When the (0001) face of NPdV2 (space group P6_3/mmc, hexagonal) is calculated with r²SCAN, the surface energy is 2.08 J/m2.